Computed values

Compound, Space group, System, Method, Result, expt.
TiNBr, "R-3m, rhombohedral", -, GW (G₀W₀@HSE06), theoretical smallest direct gap 2.473 eV, -
monoclinic BaBiO₃, "C2/m, monoclinic", -1.5% equibiaxial strain in (001), DFT-r2SCAN, theoretical smallest direct gap 1.227 eV, -
Sc₂Ga₄AlInO₁₂, "C2, monoclinic", uniaxial [100] strain of -2%, DD-r2SCANH, theoretical smallest direct gap 5.617 eV, -
Ag4CuCl5, R3m, -, DFT-PBEsol, theoretical smallest direct gap 0.265 eV, -
TiSn₃SSe₇, "P3m1, trigonal", -, PBEsol0, theoretical smallest direct gap 1.553 eV, -
stibnite Sb₂S₃, -, shear strain of +1.5% between the [001] and [010] directions, DFT (LDA), theoretical smallest direct gap 1.292 eV, "unstrained Sb2S3 (Pnma): smallest direct gap = 1.72 eV (single crystal, direct, optical absorption)"
Pb₂MgGeS₄, "Pmm2, orthorhombic", -, HSEsol, theoretical smallest direct gap 0.427 eV, -
Be2Zn2STe3, Pmm2, at 1.5 GPa, TASK, theoretical smallest direct gap 2.712 eV, -
TiSi₃O₈, "Cmmm, orthorhombic", -, GW (G₀W₀@r2SCAN), theoretical smallest direct gap 4.212 eV, -
ordered PbS₀.₁₂₅Se₀.₈₇₅, "P-6m2, hexagonal", -, SCAN0, theoretical smallest direct gap 2.469 eV, -
As2S3, P21/m, on the lattice of Sb2S3, r2SCANh, theoretical smallest direct gap 1.094 eV; median energy of the optical transitions 2.468 eV, "unstrained As2S3 (phase not stated): smallest direct gap = 2.9 eV (single crystal, optical absorption and reflectivity)"
In₅Ga₃Se₇S, "P3m1, trigonal", "(0001) plane strained biaxially by +2.4%, remaining dimensions unchanged", HSE06+D3, "theoretical smallest direct gap 0.954 eV; energy relative to the unstrained cell 8.728 meV/atom; mean in-plane stress, positive in tension 2.111 GPa", -
SnBi4S7, P-3m1, -, DFT-HSE06, theoretical smallest direct gap 1.138 eV, -
Zn2Si2PSb2As, C2, +4.5% biaxial strain in the (001) plane, DFT-HSE06, "theoretical smallest direct gap 0.683 eV; energy relative to the unstrained cell 35.85 meV/atom; mean in-plane stress, positive in tension 5.186 GPa", -
SbGa4NAs4, R3m, -, DFT-HSE06, theoretical smallest direct gap 1.418 eV, -
Zn₄Sn₃SiP₈, "C2, monoclinic", -1.2% equibiaxial strain in (001), PBEsol+D3(BJ), theoretical smallest direct gap 1.216 eV, -